DFT results

r²SCAN+SOC predicts that valence-band holes in sodium bifluoride (I4/mcm) has a 600 K Seebeck coefficient when doped to 1e+18 carriers per cubic centimeter of 911 uV/K, a 600 K Seebeck coefficient when doped to 1e+19 carriers per cubic centimeter of 712 uV/K, a 600 K Seebeck coefficient when doped to 1e+20 carriers per cubic centimeter of 514 uV/K and a 600 K Seebeck coefficient when doped to 1e+21 carriers per cubic centimeter of 317 uV/K. HSE06+SOC gives electron carriers in BiOS (I4/mmm) a 600 K Seebeck coefficient when doped to 1e+18 carriers per cubic centimeter of -478 uV/K, a 600 K Seebeck coefficient when doped to 1e+19 carriers per cubic centimeter of -283 uV/K and a 600 K Seebeck coefficient when doped to 1e+20 carriers per cubic centimeter of -108 uV/K. r²SCAN+SOC predicts that valence-band holes in La2SiO4CN2 (P-1) has a 600 K Seebeck coefficient when doped to 1e+18 carriers per cubic centimeter of 704 uV/K, a 600 K Seebeck coefficient when doped to 1e+19 carriers per cubic centimeter of 505 uV/K, a 600 K Seebeck coefficient when doped to 1e+20 carriers per cubic centimeter of 307 uV/K and a 600 K Seebeck coefficient when doped to 1e+21 carriers per cubic centimeter of 119 uV/K. HSE06+SOC gives electrons in RuAsP (Pmn21) a 600 K Seebeck coefficient when doped to 1e+18 carriers per cubic centimeter of -601 uV/K, a 600 K Seebeck coefficient when doped to 1e+19 carriers per cubic centimeter of -403 uV/K, a 600 K Seebeck coefficient when doped to 1e+20 carriers per cubic centimeter of -214 uV/K and a 600 K Seebeck coefficient when doped to 1e+21 carriers per cubic centimeter of -72 uV/K. HSE06+SOC predicts that valence-band holes in SnB2O3F2 (P31m) has a 600 K Seebeck coefficient when doped to 1e+18 carriers per cubic centimeter of 746 uV/K, a 600 K Seebeck coefficient when doped to 1e+19 carriers per cubic centimeter of 548 uV/K, a 600 K Seebeck coefficient when doped to 1e+20 carriers per cubic centimeter of 352 uV/K and a 600 K Seebeck coefficient when doped to 1e+21 carriers per cubic centimeter of 175 uV/K. r²SCAN+SOC gives electron carriers in AuKSe2 (P4/mbm) (remark: The undoped crystal's own electrons and holes change the coefficient by 10 μV/K or more up to 10¹⁹ per cm³ at 900 K, and the second set's often at heavier doping and lower temperature too. Those values hang on the gap, and on giving electrons and holes the same relaxation time. r2SCAN usually makes a gap too narrow. HSE06 gives these bands a gap of 1.60 eV) a 600 K Seebeck coefficient when doped to 1e+18 carriers per cubic centimeter of -749 uV/K, a 600 K Seebeck coefficient when doped to 1e+19 carriers per cubic centimeter of -552 uV/K, a 600 K Seebeck coefficient when doped to 1e+20 carriers per cubic centimeter of -354 uV/K and a 600 K Seebeck coefficient when doped to 1e+21 carriers per cubic centimeter of -165 uV/K. HSE06+SOC predicts that valence-band holes in Ir2CaP2 (P3221) has a 600 K Seebeck coefficient when doped to 1e+18 carriers per cubic centimeter of 203 uV/K, a 600 K Seebeck coefficient when doped to 1e+19 carriers per cubic centimeter of 485 uV/K, a 600 K Seebeck coefficient when doped to 1e+20 carriers per cubic centimeter of 308 uV/K and a 600 K Seebeck coefficient when doped to 1e+21 carriers per cubic centimeter of 126 uV/K. r²SCAN+SOC predicts that electrons in BaTa2O3(AsO4)2 (R-3m) has a 600 K Seebeck coefficient when doped to 1e+18 carriers per cubic centimeter of -581 uV/K, a 600 K Seebeck coefficient when doped to 1e+19 carriers per cubic centimeter of -383 uV/K, a 600 K Seebeck coefficient when doped to 1e+20 carriers per cubic centimeter of -190 uV/K and a 600 K Seebeck coefficient when doped to 1e+21 carriers per cubic centimeter of -94 uV/K. r²SCAN+SOC predicts that electron carriers in strontium metaphosphate (P21/c) has a 600 K Seebeck coefficient when doped to 1e+18 carriers per cubic centimeter of -498 uV/K, a 600 K Seebeck coefficient when doped to 1e+19 carriers per cubic centimeter of -303 uV/K and a 600 K Seebeck coefficient when doped to 1e+20 carriers per cubic centimeter of -129 uV/K. r²SCAN+SOC predicts that valence-band holes in erbium chloride (C2/m) has a 600 K Seebeck coefficient when doped to 1e+18 carriers per cubic centimeter of 718 uV/K, a 600 K Seebeck coefficient when doped to 1e+19 carriers per cubic centimeter of 520 uV/K, a 600 K Seebeck coefficient when doped to 1e+20 carriers per cubic centimeter of 323 uV/K and a 600 K Seebeck coefficient when doped to 1e+21 carriers per cubic centimeter of 142 uV/K. r²SCAN+SOC gives valence-band holes in SnLaBa2S5 (Cmc21) (remark: The undoped crystal's own electrons and holes change the coefficient by 10 μV/K or more up to 10²¹ per cm³ at 300 K, up to 10²¹ at 600 K and up to 10²¹ at 900 K, and the second set's often at heavier doping and lower temperature too. Those values, of which some even have their sign reversed, hang on the overlap, and on giving electrons and holes the same relaxation time. r2SCAN can close a real gap. HSE06 gives these bands no gap) a 600 K Seebeck coefficient when doped to 1e+18 carriers per cubic centimeter of 4 uV/K, a 600 K Seebeck coefficient when doped to 1e+19 carriers per cubic centimeter of 4 uV/K, a 600 K Seebeck coefficient when doped to 1e+20 carriers per cubic centimeter of 3 uV/K and a 600 K Seebeck coefficient when doped to 1e+21 carriers per cubic centimeter of -4 uV/K. HSE06+SOC predicts that electron carriers in AgLaF4 (P4/mmm) has a 600 K Seebeck coefficient when doped to 1e+18 carriers per cubic centimeter of -510 uV/K, a 600 K Seebeck coefficient when doped to 1e+19 carriers per cubic centimeter of -314 uV/K and a 600 K Seebeck coefficient when doped to 1e+20 carriers per cubic centimeter of -136 uV/K. HSE06+SOC gives electron carriers in bismuth tantalate (P-1) a 600 K Seebeck coefficient when doped to 1e+18 carriers per cubic centimeter of -714 uV/K, a 600 K Seebeck coefficient when doped to 1e+19 carriers per cubic centimeter of -515 uV/K, a 600 K Seebeck coefficient when doped to 1e+20 carriers per cubic centimeter of -317 uV/K and a 600 K Seebeck coefficient when doped to 1e+21 carriers per cubic centimeter of -122 uV/K. HSE06+SOC gives electron carriers in HfAsO4F (C2/m) a 600 K Seebeck coefficient when doped to 1e+18 carriers per cubic centimeter of -662 uV/K, a 600 K Seebeck coefficient when doped to 1e+19 carriers per cubic centimeter of -465 uV/K, a 600 K Seebeck coefficient when doped to 1e+20 carriers per cubic centimeter of -277 uV/K and a 600 K Seebeck coefficient when doped to 1e+21 carriers per cubic centimeter of -119 uV/K. r²SCAN+SOC predicts that electron carriers in LiRbS (P4/nmm) has a 600 K Seebeck coefficient when doped to 1e+18 carriers per cubic centimeter of -452 uV/K, a 600 K Seebeck coefficient when doped to 1e+19 carriers per cubic centimeter of -259 uV/K and a 600 K Seebeck coefficient when doped to 1e+20 carriers per cubic centimeter of -98 uV/K. HSE06+SOC predicts that electron carriers in Ca2GeS4 (Pnma) has a 600 K Seebeck coefficient when doped to 1e+18 carriers per cubic centimeter of -652 uV/K, a 600 K Seebeck coefficient when doped to 1e+19 carriers per cubic centimeter of -454 uV/K, a 600 K Seebeck coefficient when doped to 1e+20 carriers per cubic centimeter of -258 uV/K and a 600 K Seebeck coefficient when doped to 1e+21 carriers per cubic centimeter of -83 uV/K. r²SCAN+SOC predicts that electron carriers in WTeO6 (R-3) has a 600 K Seebeck coefficient when doped to 1e+18 carriers per cubic centimeter of -622 uV/K, a 600 K Seebeck coefficient when doped to 1e+19 carriers per cubic centimeter of -424 uV/K, a 600 K Seebeck coefficient when doped to 1e+20 carriers per cubic centimeter of -232 uV/K and a 600 K Seebeck coefficient when doped to 1e+21 carriers per cubic centimeter of -81 uV/K. r²SCAN+SOC gives electron carriers in OsMg2H6 (Fm-3m) a 600 K Seebeck coefficient when doped to 1e+18 carriers per cubic centimeter of -687 uV/K, a 600 K Seebeck coefficient when doped to 1e+19 carriers per cubic centimeter of -489 uV/K, a 600 K Seebeck coefficient when doped to 1e+20 carriers per cubic centimeter of -292 uV/K and a 600 K Seebeck coefficient when doped to 1e+21 carriers per cubic centimeter of -111 uV/K. r²SCAN+SOC gives electron carriers in PbFCl-type NdSF a 600 K Seebeck coefficient when doped to 1e+18 carriers per cubic centimeter of -479 uV/K, a 600 K Seebeck coefficient when doped to 1e+19 carriers per cubic centimeter of -284 uV/K and a 600 K Seebeck coefficient when doped to 1e+20 carriers per cubic centimeter of -113 uV/K. r²SCAN+SOC predicts that electron carriers in NaK3P2O6F2 (P-3m1) has a 600 K Seebeck coefficient when doped to 1e+18 carriers per cubic centimeter of -502 uV/K, a 600 K Seebeck coefficient when doped to 1e+19 carriers per cubic centimeter of -306 uV/K and a 600 K Seebeck coefficient when doped to 1e+20 carriers per cubic centimeter of -130 uV/K. r²SCAN+SOC predicts that electron carriers in GeOSe (P21/c) has a 600 K Seebeck coefficient when doped to 1e+18 carriers per cubic centimeter of -521 uV/K, a 600 K Seebeck coefficient when doped to 1e+19 carriers per cubic centimeter of -327 uV/K, a 600 K Seebeck coefficient when doped to 1e+20 carriers per cubic centimeter of -154 uV/K and a 600 K Seebeck coefficient when doped to 1e+21 carriers per cubic centimeter of -47 uV/K. r²SCAN+U+SOC gives electron carriers in 2H delafossite silver cobalt oxide a 600 K Seebeck coefficient when doped to 1e+18 carriers per cubic centimeter of -692 uV/K, a 600 K Seebeck coefficient when doped to 1e+19 carriers per cubic centimeter of -494 uV/K, a 600 K Seebeck coefficient when doped to 1e+20 carriers per cubic centimeter of -298 uV/K and a 600 K Seebeck coefficient when doped to 1e+21 carriers per cubic centimeter of -127 uV/K. r²SCAN+SOC predicts that electron carriers in barium indium niobate (Fm-3m) has a 600 K Seebeck coefficient when doped to 1e+18 carriers per cubic centimeter of -808 uV/K, a 600 K Seebeck coefficient when doped to 1e+19 carriers per cubic centimeter of -610 uV/K, a 600 K Seebeck coefficient when doped to 1e+20 carriers per cubic centimeter of -412 uV/K and a 600 K Seebeck coefficient when doped to 1e+21 carriers per cubic centimeter of -216 uV/K. r²SCAN+SOC predicts that holes in TlSmSe2 (R-3m) has a 600 K Seebeck coefficient when doped to 1e+18 carriers per cubic centimeter of 426 uV/K, a 600 K Seebeck coefficient when doped to 1e+19 carriers per cubic centimeter of 235 uV/K and a 600 K Seebeck coefficient when doped to 1e+20 carriers per cubic centimeter of 88 uV/K. r²SCAN+SOC predicts that holes in LuHCl (R-3m) (remark: The undoped crystal's own electrons and holes change the coefficient by 10 μV/K or more up to 10²⁰ per cm³ at 300 K, up to 10²⁰ at 600 K and up to 10²⁰ at 900 K, and the second set's often at heavier doping and lower temperature too. Those values, of which some even have their sign reversed, hang on the overlap, and on giving electrons and holes the same relaxation time. r2SCAN can close a real gap. HSE06 gives these bands no gap) has a 600 K Seebeck coefficient when doped to 1e+18 carriers per cubic centimeter of -32 uV/K, a 600 K Seebeck coefficient when doped to 1e+19 carriers per cubic centimeter of -32 uV/K, a 600 K Seebeck coefficient when doped to 1e+20 carriers per cubic centimeter of -30 uV/K and a 600 K Seebeck coefficient when doped to 1e+21 carriers per cubic centimeter of 12 uV/K. r²SCAN+SOC gives valence-band holes in Sb4O5Br2 (P21/c) a 600 K Seebeck coefficient when doped to 1e+18 carriers per cubic centimeter of 621 uV/K, a 600 K Seebeck coefficient when doped to 1e+19 carriers per cubic centimeter of 425 uV/K, a 600 K Seebeck coefficient when doped to 1e+20 carriers per cubic centimeter of 247 uV/K and a 600 K Seebeck coefficient when doped to 1e+21 carriers per cubic centimeter of 110 uV/K. HSE06+SOC predicts that electron carriers in Nb3Y11O24 (P1) (remark: The electrons are so heavy that they may hop rather than move in bands, which the calculation assumes) has a 600 K Seebeck coefficient when doped to 1e+18 carriers per cubic centimeter of -733 uV/K, a 600 K Seebeck coefficient when doped to 1e+19 carriers per cubic centimeter of -534 uV/K, a 600 K Seebeck coefficient when doped to 1e+20 carriers per cubic centimeter of -335 uV/K and a 600 K Seebeck coefficient when doped to 1e+21 carriers per cubic centimeter of -131 uV/K. r²SCAN+SOC predicts that holes in Ag2CdSnSeS3 (Cm) (remark: The undoped crystal's own electrons and holes change the coefficient by 10 μV/K or more up to 10¹⁸ per cm³ at 600 K and up to 10¹⁹ at 900 K, and the second set's often at heavier doping and lower temperature too. Those values, of which some even have their sign reversed, hang on the gap, and on giving electrons and holes the same relaxation time. r2SCAN usually makes a gap too narrow. HSE06 gives these bands a gap of 1.14 eV) has a 600 K Seebeck coefficient when doped to 1e+18 carriers per cubic centimeter of 505 uV/K, a 600 K Seebeck coefficient when doped to 1e+19 carriers per cubic centimeter of 470 uV/K, a 600 K Seebeck coefficient when doped to 1e+20 carriers per cubic centimeter of 285 uV/K and a 600 K Seebeck coefficient when doped to 1e+21 carriers per cubic centimeter of 137 uV/K. HSE06+SOC gives valence-band holes in NbSeCl3 (P2/c) a 600 K Seebeck coefficient when doped to 1e+18 carriers per cubic centimeter of 668 uV/K, a 600 K Seebeck coefficient when doped to 1e+19 carriers per cubic centimeter of 470 uV/K, a 600 K Seebeck coefficient when doped to 1e+20 carriers per cubic centimeter of 275 uV/K and a 600 K Seebeck coefficient when doped to 1e+21 carriers per cubic centimeter of 99 uV/K. HSE06+SOC predicts that electron carriers in bismuth telluride (Fmm2) has a 600 K Seebeck coefficient when doped to 1e+18 carriers per cubic centimeter of -94 uV/K, a 600 K Seebeck coefficient when doped to 1e+19 carriers per cubic centimeter of -152 uV/K and a 600 K Seebeck coefficient when doped to 1e+20 carriers per cubic centimeter of -83 uV/K. HSE06+SOC predicts that holes in Ba3Hf2TiO9 (P-3m1) has a 600 K Seebeck coefficient when doped to 1e+18 carriers per cubic centimeter of 810 uV/K, a 600 K Seebeck coefficient when doped to 1e+19 carriers per cubic centimeter of 612 uV/K, a 600 K Seebeck coefficient when doped to 1e+20 carriers per cubic centimeter of 414 uV/K and a 600 K Seebeck coefficient when doped to 1e+21 carriers per cubic centimeter of 217 uV/K. r²SCAN+SOC predicts that electron carriers in sibirskite (CaBO3H) has a 600 K Seebeck coefficient when doped to 1e+18 carriers per cubic centimeter of -501 uV/K, a 600 K Seebeck coefficient when doped to 1e+19 carriers per cubic centimeter of -306 uV/K and a 600 K Seebeck coefficient when doped to 1e+20 carriers per cubic centimeter of -130 uV/K.